Task: estimate the PBE result for a slab cut parallel to the (110) plane of elemental lithium (roughly 10 Å in thickness, outermost Li sites occupied by Ag).
Answer: density of states within about 0.2 eV of the Fermi level 0.327 states/eV per atom